First-principles data

According to r2SCAN+rVV10, In2K2Sb3 (P2_1/c) has a degree of elongation of the equilibrium particle shape of 1.07, an equilibrium morphology flatness of 1.431, a Wulff area ratio A_{hkl}/A_total for the dominant form of 28 %, an average surface energy γ_avg of the Wulff particle of 0.43 J/m2, a formation energy of a 5 nm nanoparticle of -0.362 eV per atom and a sphericity (Wulff construction) of 0.90.

According to r²SCAN, YLa3O6 (R-3) has a degree of elongation of the equilibrium particle shape of 1, an equilibrium morphology flatness of 1.04, a Wulff area ratio A_{hkl}/A_total for the dominant form of 40 %, an average surface energy γ_avg of the Wulff particle of 1.01 J/m2, a formation energy of a 5 nm nanoparticle of -3.583 eV per atom and a sphericity (Wulff construction) of 0.93.